Relaxed structures from a DFT study of these cases:
- tetrakis(dimethylamido)hafnium adsorbed on a full inhibitor layer of ethanol (bound by EtOH → C2H5O* + H*; 5.1 per nm²) on bare C54-TiSi2(001)
- the reaction [C2H5O]* + Hf(NMe2)4 → NMe2* + [C2H5O]Hf(NMe2)3 (Hf(NMe2)4 = tetrakis(dimethylamido)hafnium) at a full inhibitor layer of ethanol (bound by EtOH → C2H5O* + H*; 5.1 per nm²) on bare C54-TiSi2(001)
- the reaction Hf(NMe2)4 → Hf(NMe2)3* + NMe2* (Hf(NMe2)4 = tetrakis(dimethylamido)hafnium) at a full inhibitor layer of ethanol (bound by EtOH → C2H5O* + H*; 5.1 per nm²) on bare C54-TiSi2(001)
- tetrakis(dimethylamido)hafnium adsorbed on a full inhibitor layer of ethanol (bound by EtOH → C2H5O* + H*; 5.1 per nm²), less one molecule per cell, on bare C54-TiSi2(001)
- the reaction Hf(NMe2)4 → Hf(NMe2)3* + NMe2* (Hf(NMe2)4 = tetrakis(dimethylamido)hafnium) at a full inhibitor layer of ethanol (bound by EtOH → C2H5O* + H*; 5.1 per nm²), less one molecule per cell, on bare C54-TiSi2(001)
- the reaction Hf(NMe2)4 → C8H23HfN4* + H* (by C-H scission; Hf(NMe2)4 = tetrakis(dimethylamido)hafnium) at a full inhibitor layer of ethanol (bound by EtOH → C2H5O* + H*; 5.1 per nm²), less one molecule per cell, on bare C54-TiSi2(001)
- the reaction [C2H5O]* + Hf(NMe2)4 → NMe2* + [C2H5O]Hf(NMe2)3 (Hf(NMe2)4 = tetrakis(dimethylamido)hafnium) at a full inhibitor layer of ethanol (bound by EtOH → C2H5O* + H*; 5.1 per nm²), less one molecule per cell, on bare C54-TiSi2(001)

They can include metastable forms and reference structures, such as a clean host or a free molecule. Learned potentials proposed many of the starting structures, and made any amorphous part.

A slab (C22H66HfN4O7Si64Ti32), relaxed in r2SCAN+rVV10 with the first 48 atoms held:
196
Lattice="12.5473 0 0 -1.763 12.492 0 0 0 30" pbc="T T F"
Si 4.962 0.254 6
Ti 2.242 0.781 6
Si 12.07 1.307 6
Si 9.447 1.816 6
Ti 6.727 2.342 6
Si 4.008 2.869 6
Si 1.384 3.377 6
Ti 11.212 3.904 6
Si 8.493 4.43 6
Si 5.869 4.939 6
Ti 3.15 5.465 6
Si 0.43 5.992 6
Si 10.354 6.5 6
Ti 7.634 7.027 6
Si 4.915 7.553 6
Si 2.292 8.062 6
Ti -0.428 8.588 6
Si 9.4 9.115 6
Si 6.776 9.623 6
Ti 4.057 10.15 6
Si 1.338 10.676 6
Si -1.286 11.184 6
Ti 8.542 11.711 6
Si 5.822 12.238 6
Ti 0 0 8.127
Si 9.828 0.527 8.127
Si 7.204 1.035 8.127
Ti 4.485 1.562 8.127
Si 1.765 2.088 8.127
Si 11.689 2.596 8.127
Ti 8.97 3.123 8.127
Si 6.25 3.65 8.127
Si 3.627 4.158 8.127
Ti 0.907 4.684 8.127
Si 10.735 5.211 8.127
Si 8.112 5.719 8.127
Ti 5.392 6.246 8.127
Si 2.673 6.773 8.127
Si 0.049 7.281 8.127
Ti 9.877 7.808 8.127
Si 7.158 8.334 8.127
Si 4.534 8.842 8.127
Ti 1.815 9.369 8.127
Si -0.905 9.896 8.127
Si 9.019 10.404 8.127
Ti 6.299 10.931 8.127
Si 3.58 11.457 8.127
Si 0.956 11.965 8.127
Si 0.937 1.047 10.234
Si -0.049 3.695 10.239
Si 8.962 6.729 10.246
Si 3.606 0.5 10.321
Ti 10.745 1.594 10.258
Si 8.036 2.064 10.279
Si 5.373 2.603 10.312
Ti 2.672 3.123 10.278
Si 9.897 4.181 10.264
Si 4.483 5.158 10.267
Si 1.816 5.717 10.282
Ti 11.647 6.291 10.29
Si 6.302 7.27 10.276
Ti 3.607 7.798 10.294
Si 0.893 8.295 10.251
Si 10.829 8.84 10.319
Ti 8.098 9.375 10.329
Si 5.404 9.881 10.299
Si 2.726 10.436 10.257
Ti 0.031 10.946 10.326
Si 9.847 11.439 10.263
Si 7.235 11.975 10.262
Ti 4.535 12.475 10.259
Ti 7.191 4.63 10.351
Si 11.227 0.236 12.261
Si 6.033 1.369 12.316
Si -0.422 4.913 12.267
Si 6.671 6.079 12.33
Si 4.102 6.354 12.3
Si 8.598 7.894 12.283
Si 3.119 9.269 12.304
Si 0.54 9.45 12.311
Si 2.92 1.714 12.356
Ti 0.348 2.326 12.381
Si 10.321 2.937 12.398
Si 2.089 4.366 12.403
Si 5.099 11.111 12.359
Si -0.609 12.285 12.45
Ti 10.367 10.149 12.493
Si 7.69 10.759 12.487
Ti 8.605 0.76 12.597
Si 7.711 3.278 12.551
Ti 4.822 3.908 12.634
Ti 9.429 5.466 12.587
Ti 1.428 6.974 12.593
Ti 5.81 8.545 12.596
Ti 2.361 11.726 12.634
Si 11.17 7.68 12.684
H 5.195 0.744 13.44
H 3.68 2.329 13.525
H 11.388 2.426 13.613
H 1.54 3.283 13.596
H -1.039 11.272 13.669
H 10.797 8.978 13.766
O 8.629 10.249 13.913
H 7.544 3.594 14.007
H 11.534 7.065 14.021
O 8.694 0.974 14.407
O 9.38 5.445 14.395
O 1.647 6.891 14.42
O 5.547 8.557 14.415
O 4.975 4.027 14.47
O 2.22 11.694 14.505
H 8.933 12.065 14.855
H 2.823 5.374 15.127
H 0.492 8.615 15.084
H 3.62 8.779 15.08
C 8.775 11.009 15.114
H 9.306 2.732 15.247
H 5.336 5.893 15.216
H 0.404 4.694 15.315
H 1.04 10.393 15.342
H 4.046 12.167 15.322
H 4.376 1.737 15.407
H 6.65 4.73 15.392
C 5.557 4.841 15.447
H 8.924 7.862 15.403
C 4.654 8.997 15.399
H 1.293 0.251 15.494
H 12.311 1.131 15.504
C 8.978 1.724 15.545
C 2.056 6.076 15.483
H 7.43 6.943 15.5
H 4.731 10.088 15.482
H 6.67 11.152 15.458
C 0.395 9.558 15.624
H 9.691 10.643 15.598
C 2.986 12.106 15.608
C 9.222 5.75 15.737
H 1.271 1.956 15.949
H 6.928 2.241 15.889
C 8.432 7.035 15.921
C 0.715 1.012 16.039
C 7.563 10.838 15.999
H 9.82 1.255 16.079
C 0.892 5.304 16.08
H 11.297 7.802 16.095
C 4.304 0.952 16.161
H 8.706 4.915 16.238
H 10.216 5.831 16.204
H 2.523 6.708 16.254
H 7.449 9.794 16.291
C 7.763 1.813 16.447
H 2.913 11.333 16.394
H 3.277 0.914 16.527
H 0.148 5.982 16.503
N -0.424 9.665 16.625
H 4.804 7.274 16.699
H 7.47 0.821 16.8
C 5.08 4.49 16.845
C 4.911 8.357 16.751
H 1.25 4.643 16.875
H 3.995 4.592 16.927
C 11.284 8.505 16.93
H 7.649 11.461 16.893
H 4.947 1.23 16.998
H 8.341 7.28 16.985
H 5.345 3.463 17.099
H 5.912 8.585 17.119
H 10.256 8.824 17.102
H 7.969 2.448 17.314
N 0.511 0.627 17.429
H 4.183 8.733 17.477
H 5.547 5.155 17.577
H 11.302 1.771 17.704
H -0.907 8.012 17.84
Hf -0.47 11.369 18.014
H 9.357 10.851 18.136
C 12.284 1.601 18.168
H 0.25 2.572 18.202
H 1.393 9.518 18.83
H 2.96 10.328 18.752
N 1.297 11.629 18.92
H 4.806 0.308 19.085
H 3.281 1.203 19.172
H 12.125 1.263 19.195
C 1.965 10.373 19.216
C 9.528 10.598 19.189
H 9.17 9.569 19.339
C 3.774 0.273 19.457
N 10.932 10.738 19.533
H 8.893 11.268 19.786
H 2.089 10.219 20.297
H 3.822 0.225 20.555
C -1.354 10.464 20.927
H -0.295 10.596 21.147
H 10.91 9.436 21.194
H 10.622 11.139 21.582

A slab (C14H42O7Si64Ti32), relaxed in r2SCAN+rVV10 with the first 48 atoms held:
159
Lattice="12.5473 0 0 -1.763 12.492 0 0 0 25" pbc="T T F"
Si 4.962 0.254 6
Ti 2.242 0.781 6
Si 12.07 1.307 6
Si 9.447 1.816 6
Ti 6.727 2.342 6
Si 4.008 2.869 6
Si 1.384 3.377 6
Ti 11.212 3.904 6
Si 8.493 4.43 6
Si 5.869 4.939 6
Ti 3.15 5.465 6
Si 0.43 5.992 6
Si 10.354 6.5 6
Ti 7.634 7.027 6
Si 4.915 7.553 6
Si 2.292 8.062 6
Ti -0.428 8.588 6
Si 9.4 9.115 6
Si 6.776 9.623 6
Ti 4.057 10.15 6
Si 1.338 10.676 6
Si -1.286 11.184 6
Ti 8.542 11.711 6
Si 5.822 12.238 6
Ti 0 0 8.127
Si 9.828 0.527 8.127
Si 7.204 1.035 8.127
Ti 4.485 1.562 8.127
Si 1.765 2.088 8.127
Si 11.689 2.596 8.127
Ti 8.97 3.123 8.127
Si 6.25 3.65 8.127
Si 3.627 4.158 8.127
Ti 0.907 4.684 8.127
Si 10.735 5.211 8.127
Si 8.112 5.719 8.127
Ti 5.392 6.246 8.127
Si 2.673 6.773 8.127
Si 0.049 7.281 8.127
Ti 9.877 7.808 8.127
Si 7.158 8.334 8.127
Si 4.534 8.842 8.127
Ti 1.815 9.369 8.127
Si -0.905 9.896 8.127
Si 9.019 10.404 8.127
Ti 6.299 10.931 8.127
Si 3.58 11.457 8.127
Si 0.956 11.965 8.127
Si 0.937 1.046 10.242
Si -0.041 3.69 10.244
Si 0.927 8.291 10.249
Si 9.837 11.468 10.246
Si 3.599 0.503 10.319
Ti 10.75 1.59 10.258
Si 8.032 2.056 10.282
Si 5.384 2.589 10.325
Ti 2.678 3.119 10.284
Si 9.904 4.171 10.263
Si 4.49 5.157 10.273
Si 1.83 5.706 10.279
Ti 11.646 6.293 10.316
Si 8.948 6.737 10.254
Si 6.305 7.275 10.277
Ti 3.61 7.794 10.297
Si 10.811 8.851 10.277
Ti 8.107 9.374 10.328
Si 5.404 9.879 10.304
Si 2.737 10.426 10.252
Ti 0.026 10.946 10.323
Si 7.232 11.964 10.271
Ti 4.541 12.474 10.257
Ti 7.198 4.63 10.361
Si 11.233 0.24 12.253
Si -0.399 4.903 12.281
Si 6.705 6.107 12.334
Si 4.128 6.354 12.311
Si 8.682 7.941 12.299
Si 3.059 9.247 12.305
Si 0.427 9.418 12.293
Si 6.016 1.326 12.353
Si 2.92 1.707 12.366
Ti 0.363 2.326 12.391
Si 10.33 2.925 12.409
Si 2.113 4.361 12.425
Ti 10.348 10.164 12.44
Si 5.063 11.108 12.357
Si 7.688 10.724 12.505
Si -0.597 12.251 12.456
Ti 8.611 0.742 12.612
Si 7.718 3.262 12.551
Ti 4.839 3.9 12.643
Ti 9.432 5.439 12.583
Ti 1.461 6.981 12.614
Si 11.193 7.626 12.612
Ti 5.819 8.56 12.609
Ti 2.308 11.696 12.619
H 5.232 0.662 13.513
H 3.706 2.299 13.536
H 11.387 2.409 13.621
H 1.567 3.267 13.598
H -1.006 11.212 13.672
O 8.741 10.259 13.899
H 7.567 3.595 14.005
H 11.392 7.266 14.064
O 8.702 0.964 14.404
O 5.039 4.065 14.445
O 9.434 5.482 14.379
O 1.491 6.991 14.41
O 5.496 8.628 14.403
O 1.81 11.634 14.358
H 9.024 12.053 14.896
H 3.579 8.97 15.039
C 8.878 10.99 15.132
H 5.519 5.884 15.237
H 9.195 2.711 15.33
H 2.167 0.167 15.417
H -0.022 4.998 15.351
C 4.615 9.112 15.384
C 5.58 4.817 15.494
H 9.24 7.936 15.454
H 4.762 10.198 15.486
H 6.782 11.189 15.538
C 8.877 1.69 15.586
H 6.65 4.572 15.581
H 7.68 7.113 15.569
H 9.79 10.617 15.605
C 1.33 12.089 15.588
H 4.341 1.353 15.704
C 9.395 5.805 15.732
C 1.134 6.776 15.741
H 6.785 2.134 15.785
H 1.666 4.685 15.766
C 0.805 5.317 15.993
C 8.699 7.134 15.963
H 0.265 7.41 15.974
C 7.672 10.778 16.013
H 10.424 5.843 16.116
H 9.688 1.23 16.166
H 7.518 9.714 16.192
H 1.068 11.216 16.201
C 4.118 0.462 16.295
H 8.875 4.999 16.271
C 7.593 1.718 16.39
H 1.963 7.102 16.384
H 3.282 12.398 16.444
H 4.578 7.353 16.63
H 7.309 0.709 16.696
H 3.814 4.81 16.733
C 4.809 8.416 16.715
C 4.868 4.532 16.801
H 4.929 3.471 17.048
H 0.519 5.162 17.036
H 8.66 7.361 17.032
H 7.817 11.281 16.972
H 5.834 8.519 17.072
H 3.739 0.778 17.27
H 7.715 2.332 17.286
H 4.138 8.851 17.46
H 5.325 5.103 17.613

A slab (C22H66HfN4O7Si64Ti32), relaxed in r2SCAN+rVV10 with the first 48 atoms held:
196
Lattice="12.5473 0 0 -1.763 12.492 0 0 0 30" pbc="T T F"
Si 4.962 0.254 6
Ti 2.242 0.781 6
Si 12.07 1.307 6
Si 9.447 1.816 6
Ti 6.727 2.342 6
Si 4.008 2.869 6
Si 1.384 3.377 6
Ti 11.212 3.904 6
Si 8.493 4.43 6
Si 5.869 4.939 6
Ti 3.15 5.465 6
Si 0.43 5.992 6
Si 10.354 6.5 6
Ti 7.634 7.027 6
Si 4.915 7.553 6
Si 2.292 8.062 6
Ti -0.428 8.588 6
Si 9.4 9.115 6
Si 6.776 9.623 6
Ti 4.057 10.15 6
Si 1.338 10.676 6
Si -1.286 11.184 6
Ti 8.542 11.711 6
Si 5.822 12.238 6
Ti 0 0 8.127
Si 9.828 0.527 8.127
Si 7.204 1.035 8.127
Ti 4.485 1.562 8.127
Si 1.765 2.088 8.127
Si 11.689 2.596 8.127
Ti 8.97 3.123 8.127
Si 6.25 3.65 8.127
Si 3.627 4.158 8.127
Ti 0.907 4.684 8.127
Si 10.735 5.211 8.127
Si 8.112 5.719 8.127
Ti 5.392 6.246 8.127
Si 2.673 6.773 8.127
Si 0.049 7.281 8.127
Ti 9.877 7.808 8.127
Si 7.158 8.334 8.127
Si 4.534 8.842 8.127
Ti 1.815 9.369 8.127
Si -0.905 9.896 8.127
Si 9.019 10.404 8.127
Ti 6.299 10.931 8.127
Si 3.58 11.457 8.127
Si 0.956 11.965 8.127
Ti 6.273 0.006 10.244
Ti 11.656 6.274 10.211
Si 8.944 6.734 10.25
Ti 8.08 9.34 10.243
Si 2.746 10.413 10.25
Si 7.206 11.992 10.232
Si 3.596 0.506 10.31
Si 0.926 1.009 10.263
Ti 10.779 1.552 10.315
Si 8.035 2.07 10.288
Si 5.378 2.618 10.331
Ti 2.672 3.116 10.282
Si -0.037 3.688 10.275
Si 9.919 4.17 10.263
Si 4.48 5.172 10.271
Si 1.838 5.719 10.282
Si 6.32 7.298 10.28
Ti 3.624 7.798 10.295
Si 0.883 8.32 10.282
Si 5.415 9.896 10.286
Ti 0.056 10.926 10.333
Si 9.91 11.327 10.3
Ti 7.202 4.645 10.386
Si 10.737 8.932 10.367
Si 7.629 10.794 12.238
Si 11.303 0.062 12.319
Si 6.05 1.372 12.339
Si -0.424 4.979 12.301
Si 6.77 6.176 12.346
Si 4.171 6.378 12.317
Si 11.279 7.562 12.348
Si 3.134 9.242 12.315
Si 5.057 11.156 12.327
Si 2.904 1.689 12.366
Ti 0.349 2.296 12.395
Si 10.337 2.966 12.402
Si 2.109 4.362 12.401
Si 8.787 8.132 12.388
Si 0.621 9.499 12.378
Si -0.561 12.205 12.517
Ti 8.622 0.756 12.586
Si 7.767 3.284 12.586
Ti 4.819 3.908 12.646
Ti 9.502 5.535 12.613
Ti 1.422 6.953 12.618
Ti 5.849 8.607 12.595
Ti 2.413 11.73 12.592
H 5.252 0.709 13.485
H 3.716 2.343 13.507
H 11.391 2.492 13.607
H 1.544 3.304 13.575
H 9.236 9.032 13.673
Ti 11.067 9.766 13.915
H -0.547 11.456 13.961
H 7.622 3.567 14.051
O 8.799 0.923 14.398
O 5.124 4 14.449
O 9.358 5.54 14.431
O 1.611 6.758 14.422
O 5.61 8.584 14.395
O 2.075 11.67 14.389
H 8.046 11.145 14.754
H 2.82 5.242 15.054
H 9.38 2.702 15.218
H 3.761 8.191 15.171
H 0.202 2.106 15.344
H 0.34 4.625 15.336
H 10.235 8.099 15.269
N -0.448 9.076 15.295
H 1.558 9.624 15.278
H 5.613 2.26 15.405
H 7.59 5.235 15.395
H 0.988 0.53 15.489
H 3.835 0.922 15.451
C 9.314 1.636 15.483
C 8.548 5.752 15.546
C 2.06 5.925 15.454
C 4.8 8.331 15.505
H 8.02 8.761 15.467
C 5.388 3.312 15.633
H 5.258 6.23 15.623
H 8.314 6.822 15.619
O 9.926 10.797 15.574
C 2.147 12.33 15.615
H 10.344 1.298 15.675
H -0.962 7.093 15.74
C 8.5 10.837 15.7
H 4.297 12.213 15.71
C 11.183 8.106 15.838
C 0.714 1.433 16.048
C 0.826 9.186 15.957
H 3.305 3.089 16.093
H 6.29 3.735 16.099
C 0.936 5.136 16.097
H 2.558 6.543 16.215
H 4.806 9.216 16.158
C 7.919 9.544 16.215
H 1.28 12.033 16.221
C 5.279 7.111 16.269
H 1.18 8.203 16.276
C 3.434 11.994 16.345
H 1.645 1.921 16.362
H 6.854 9.665 16.405
H 8.219 11.671 16.389
H 7.483 1.913 16.589
C 4.22 3.403 16.598
H 6.3 7.257 16.626
H 3.455 10.932 16.602
C 8.461 1.453 16.723
H 0.274 5.778 16.681
H 9.387 4.201 16.79
H 1.355 4.386 16.771
C 9.201 5.275 16.829
H 0.734 9.832 16.838
H 8.301 0.393 16.93
H 4.081 4.427 16.946
H 10.913 8.31 16.885
H 10.156 5.778 16.992
H 4.637 6.931 17.135
H 8.405 9.223 17.143
N -0.131 1.112 17.182
H 5.284 0.085 17.267
H 11.48 2.997 17.269
Hf 10.274 11.663 17.426
H 4.384 2.757 17.465
H 8.945 1.902 17.594
H 8.549 5.48 17.683
C 12.007 2.285 17.92
H 7.054 11.004 18.128
H 2.371 0.213 18.328
H 0.327 2.813 18.342
N -0.621 11.01 18.422
H 1.485 11.186 18.587
H 11.341 2.007 18.738
C 0.562 11.736 18.827
H 0.067 9.048 18.87
H 10.858 9.261 18.925
N 8.905 11.613 18.937
C -0.734 9.754 19.138
C 7.501 11.292 19.077
H 6.934 12.15 19.464
H 7.351 10.461 19.783
H 0.569 11.913 19.915
H -0.687 9.91 20.227
C 9.435 12.013 20.236
H 10.491 12.286 20.169
H 10.651 0.389 20.631
H 9.341 11.204 20.976

A slab (C14H43NO6Si64Ti32), relaxed in r2SCAN+rVV10 with the first 48 atoms held:
160
Lattice="12.5473 0 0 -1.763 12.492 0 0 0 30" pbc="T T F"
Si 4.962 0.254 6
Ti 2.242 0.781 6
Si 12.07 1.307 6
Si 9.447 1.816 6
Ti 6.727 2.342 6
Si 4.008 2.869 6
Si 1.384 3.377 6
Ti 11.212 3.904 6
Si 8.493 4.43 6
Si 5.869 4.939 6
Ti 3.15 5.465 6
Si 0.43 5.992 6
Si 10.354 6.5 6
Ti 7.634 7.027 6
Si 4.915 7.553 6
Si 2.292 8.062 6
Ti -0.428 8.588 6
Si 9.4 9.115 6
Si 6.776 9.623 6
Ti 4.057 10.15 6
Si 1.338 10.676 6
Si -1.286 11.184 6
Ti 8.542 11.711 6
Si 5.822 12.238 6
Ti 0 0 8.127
Si 9.828 0.527 8.127
Si 7.204 1.035 8.127
Ti 4.485 1.562 8.127
Si 1.765 2.088 8.127
Si 11.689 2.596 8.127
Ti 8.97 3.123 8.127
Si 6.25 3.65 8.127
Si 3.627 4.158 8.127
Ti 0.907 4.684 8.127
Si 10.735 5.211 8.127
Si 8.112 5.719 8.127
Ti 5.392 6.246 8.127
Si 2.673 6.773 8.127
Si 0.049 7.281 8.127
Ti 9.877 7.808 8.127
Si 7.158 8.334 8.127
Si 4.534 8.842 8.127
Ti 1.815 9.369 8.127
Si -0.905 9.896 8.127
Si 9.019 10.404 8.127
Ti 6.299 10.931 8.127
Si 3.58 11.457 8.127
Si 0.956 11.965 8.127
Si -0.045 3.698 10.24
Si 0.918 8.295 10.246
Ti 8.109 9.346 10.247
Ti 4.521 12.486 10.242
Si 3.597 0.511 10.304
Si 0.938 1.034 10.262
Ti 10.77 1.557 10.299
Si 8.038 2.051 10.294
Si 5.387 2.608 10.33
Ti 2.678 3.126 10.275
Si 9.906 4.158 10.261
Si 4.48 5.174 10.271
Si 1.83 5.713 10.281
Ti 11.643 6.295 10.296
Si 8.941 6.743 10.267
Si 6.289 7.286 10.26
Ti 3.609 7.801 10.284
Si 10.805 8.882 10.291
Si 5.403 9.887 10.287
Si 2.731 10.424 10.268
Si 9.844 11.426 10.262
Si 7.229 11.972 10.251
Ti 7.201 4.627 10.382
Ti 0.023 10.961 10.379
Si 11.364 0.165 12.308
Si 2.926 1.713 12.34
Si -0.407 4.921 12.273
Si 6.73 6.153 12.314
Si 4.148 6.395 12.318
Si 8.641 7.973 12.323
Si 3.08 9.214 12.32
Si 0.424 9.402 12.296
Si 7.593 10.731 12.273
Si 5.028 11.13 12.33
Si 6.041 1.342 12.352
Ti 0.364 2.364 12.384
Si 10.328 2.921 12.42
Si 2.125 4.373 12.42
Ti 8.624 0.708 12.613
Si 7.762 3.229 12.612
Ti 4.813 3.898 12.645
Ti 9.433 5.446 12.566
Ti 1.455 6.991 12.62
Si 11.174 7.598 12.559
Ti 5.84 8.591 12.605
Ti 10.252 10.115 12.63
Ti 2.388 11.705 12.638
Si -0.484 12.339 12.665
H 5.232 0.671 13.497
H 3.772 2.387 13.453
H 11.392 2.448 13.622
H 1.586 3.268 13.589
H 11.302 7.226 14.01
H 7.601 3.491 14.08
H -0.373 12 14.119
O 8.871 0.8 14.396
O 5.119 4.042 14.422
O 9.243 5.513 14.363
O 1.453 6.95 14.415
O 5.679 8.631 14.403
O 2.111 11.468 14.399
N 10.191 10.085 14.576
H 8.161 10.633 14.819
H -0.329 9.55 14.857
H 7.425 5.825 15.224
H -0.581 5.493 15.434
H 3.92 8.927 15.388
C -1.23 9.774 15.432
C 9.024 10.316 15.405
H 9.478 2.413 15.482
H 0.918 4.556 15.526
C 8.492 5.966 15.451
C 9.43 1.318 15.569
H 4.601 6.507 15.574
H 8.657 7.049 15.563
C 4.958 8.632 15.6
H 10.465 0.956 15.652
H 5.954 2.694 15.697
C 5.284 3.565 15.723
H 3.443 2.434 15.772
C 1.194 6.684 15.761
C 2.155 11.417 15.787
C 0.383 5.413 15.941
H 4.302 11.575 15.872
H 8.743 9.403 15.953
H 5.216 0.62 16.053
H 11.092 8.904 16.068
H 2.09 10.363 16.099
H -1.002 10.622 16.095
H 0.655 7.542 16.187
H 9.233 11.096 16.153
H 1.268 11.929 16.186
H 5.788 4.339 16.318
H 2.152 6.603 16.289
C 4.99 7.266 16.258
H 5.388 9.39 16.27
C 3.426 12.053 16.315
C 3.95 3.208 16.353
H 3.302 4.087 16.386
H 6.012 6.996 16.527
H 8.631 4.168 16.63
H 7.604 1.291 16.714
C 8.856 5.232 16.726
C 8.624 0.908 16.784
H 9.919 5.343 16.945
H 6.812 12.312 16.862
H 0.205 5.23 17.004
H 4.384 7.269 17.168
H 4.095 2.841 17.372
H 3.484 11.962 17.402
H 8.284 5.631 17.567
H 9.083 1.303 17.693

A slab (C14H42O7Si64Ti32), relaxed in r2SCAN+rVV10 with the first 48 atoms held:
159
Lattice="12.5473 0 0 -1.763 12.492 0 0 0 25" pbc="T T F"
Si 4.962 0.254 6
Ti 2.242 0.781 6
Si 12.07 1.307 6
Si 9.447 1.816 6
Ti 6.727 2.342 6
Si 4.008 2.869 6
Si 1.384 3.377 6
Ti 11.212 3.904 6
Si 8.493 4.43 6
Si 5.869 4.939 6
Ti 3.15 5.465 6
Si 0.43 5.992 6
Si 10.354 6.5 6
Ti 7.634 7.027 6
Si 4.915 7.553 6
Si 2.292 8.062 6
Ti -0.428 8.588 6
Si 9.4 9.115 6
Si 6.776 9.623 6
Ti 4.057 10.15 6
Si 1.338 10.676 6
Si -1.286 11.184 6
Ti 8.542 11.711 6
Si 5.822 12.238 6
Ti 0 0 8.127
Si 9.828 0.527 8.127
Si 7.204 1.035 8.127
Ti 4.485 1.562 8.127
Si 1.765 2.088 8.127
Si 11.689 2.596 8.127
Ti 8.97 3.123 8.127
Si 6.25 3.65 8.127
Si 3.627 4.158 8.127
Ti 0.907 4.684 8.127
Si 10.735 5.211 8.127
Si 8.112 5.719 8.127
Ti 5.392 6.246 8.127
Si 2.673 6.773 8.127
Si 0.049 7.281 8.127
Ti 9.877 7.808 8.127
Si 7.158 8.334 8.127
Si 4.534 8.842 8.127
Ti 1.815 9.369 8.127
Si -0.905 9.896 8.127
Si 9.019 10.404 8.127
Ti 6.299 10.931 8.127
Si 3.58 11.457 8.127
Si 0.956 11.965 8.127
Si -0.049 3.694 10.236
Ti 4.526 12.487 10.249
Si 3.606 0.51 10.309
Si 0.934 1.034 10.26
Ti 10.769 1.564 10.293
Si 8.034 2.055 10.288
Si 5.384 2.611 10.328
Ti 2.676 3.128 10.276
Si 9.904 4.159 10.273
Si 4.482 5.167 10.283
Si 1.829 5.714 10.279
Ti 11.645 6.291 10.295
Si 8.943 6.739 10.262
Si 6.294 7.278 10.263
Ti 3.611 7.796 10.286
Si 0.915 8.299 10.258
Si 10.81 8.872 10.278
Ti 8.11 9.348 10.255
Si 5.408 9.878 10.279
Si 2.731 10.421 10.277
Si 9.844 11.436 10.256
Si 7.228 11.971 10.255
Ti 7.202 4.629 10.374
Ti 0.028 10.958 10.371
Si 11.339 0.174 12.303
Si 2.912 1.702 12.334
Si -0.416 4.912 12.268
Si 6.726 6.138 12.322
Si 4.145 6.391 12.33
Si 8.65 7.964 12.313
Si 3.091 9.207 12.326
Si 0.439 9.419 12.314
Si 7.599 10.745 12.289
Si 5.025 11.109 12.315
Si 6.019 1.35 12.357
Ti 0.36 2.361 12.384
Si 10.316 2.905 12.432
Si 2.114 4.372 12.418
Ti 8.602 0.711 12.62
Si 7.733 3.244 12.596
Ti 9.43 5.441 12.589
Ti 1.45 6.981 12.628
Si 11.197 7.595 12.551
Ti 5.859 8.595 12.596
Ti 10.257 10.105 12.591
Ti 2.38 11.683 12.642
Si -0.482 12.324 12.645
Ti 4.81 3.889 12.669
H 3.772 2.354 13.436
H 5.241 0.69 13.516
H 11.381 2.442 13.634
H 1.569 3.281 13.59
H 7.522 3.551 14.049
H 11.302 7.221 14.003
H -0.39 11.95 14.093
O 8.625 0.723 14.408
O 9.345 5.421 14.38
O 1.403 6.955 14.428
O 5.81 8.712 14.393
O 10.098 10.142 14.38
O 2.153 11.441 14.432
O 4.903 4.071 14.468
H 0.626 10.25 15.107
H -0.441 5.164 15.266
H 6.858 5.627 15.363
H 2.77 2.68 15.518
H 3.613 7.818 15.536
H 8.385 9.952 15.462
H 4.761 10.059 15.504
C 1.582 10.677 15.456
C 5.319 9.119 15.635
C 9.457 10.143 15.619
H 6.721 2.085 15.685
C 8.954 5.277 15.709
C 0.884 6.809 15.717
H 7.779 7.091 15.727
H 2.248 9.83 15.675
H 6.358 0.355 15.769
C 8.463 0.824 15.789
C 4.369 4.12 15.762
H 1.169 4.672 15.815
H 3.685 4.979 15.823
H 0.072 7.539 15.847
H 8.821 4.207 15.924
H 4.307 1.976 16.031
C 0.371 5.402 15.959
C 7.666 6.033 15.977
C 7.021 1.139 16.142
C 3.649 2.839 16.145
H 9.997 8.11 16.058
H 9.554 11.144 16.062
H 9.135 1.608 16.164
C 4.429 8.044 16.227
H 7.012 12.367 16.247
H 6.168 9.328 16.301
H 9.764 5.645 16.354
H 1.671 7.059 16.441
H 4.999 7.128 16.391
H 5.194 4.309 16.464
C 10.058 9.092 16.532
H 0.681 12.35 16.464
H 11.109 9.314 16.727
C 1.353 11.52 16.694
H -0.005 5.309 16.981
H 7.386 5.947 17.03
H 2.296 11.933 17.058
H 6.9 1.217 17.226
H 3.323 2.894 17.187
H 4.008 8.373 17.18
H 9.524 9.059 17.484
H 0.906 10.917 17.488
